First-principles data

Q: What does r²SCAN + T-matrix and Boltzmann transport give for substitutional Co on the Ge site in zinc-blende Ge0.5Si0.5 (ordered host, 1×10²⁰ defects per cm³ in charge state 0, spin 2S = 1) (remark: this method missed its lab check; leaves out scattering by the defect's spin or reorientation; rough, as its electronic state depends on the k-points; the real, disordered material conducts heat much less well)?
A: The lattice contribution to thermal conductivity at 300 K including boundary scattering with L_b = 20 nm is 7.63 W/(m·K), the lattice contribution to thermal conductivity at 300 K including boundary scattering with L_b = 100 nm is 14.8 W/(m·K) and the lattice contribution to thermal conductivity at 300 K including boundary scattering with L_b = 1000 nm is 22.2 W/(m·K).

Task: estimate the r²SCAN + T-matrix and Boltzmann transport result for substitutional Mn on the In site in bixbyite In2O3 (Ia-3) (C2-symmetric In site, charge +2, 2 unpaired electrons, free-carrier scattering excluded) (remark: this method missed its lab check on dopants that give free carriers; the defect's scattering is probably a little low; leaves out scattering by the defect's spin or reorientation; sensitive to a small gap between the defect's levels).
Answer: lattice thermal conductivity at 300 K for a defect concentration of 1 × 10¹⁷ cm⁻³ 13.4 W/(m·K), κ_L at 300 K with 1 × 10¹⁸ defects/cm³ 13.4 W/(m·K), κ_ph (T = 300 K, n_def = 1 × 10¹⁹ cm⁻³) 13.2 W/(m·K), phonon thermal conductivity at 300 K and a defect density of 1 × 10²⁰ cm⁻³ 11.7 W/(m·K) and phonon thermal conductivity at 300 K and a defect density of 1 × 10²¹ cm⁻³ 7.67 W/(m·K)

Q: What does HSE06 (partly with r²SCAN force constants) + T-matrix and Boltzmann transport give for substitutional As on the Ga site in rhombohedral ZnInGaO4 (R3m) (modeled as ordered, uncharged defects at 1E20/cm³) (remark: the same calculation in r2SCAN missed its lab check; the real, disordered material conducts heat much less well)?
A: The κ_ph(300 K) along c is 13.4 W/(m·K).

Task: estimate the PBEsol (partly with r²SCAN force constants) + T-matrix and Boltzmann transport result for Al on C's site in 4H-SiC (P63mc) (4H polytype, hexagonal (h) C site, charge +3, 2 unpaired electrons, Al relaxed off the site, like an interstitial beside a vacancy, no free-carrier scattering, 1e20 defects/cm³, averaged over directions) (remark: the same calculation in r2SCAN missed its lab check on dopants that give free carriers; leaves out scattering by the defect's spin or reorientation; from a small supercell, whose images affect the defect strongly).
Answer: lattice thermal conductivity at 300 K with defect scattering from the mass difference only 370 W/(m·K)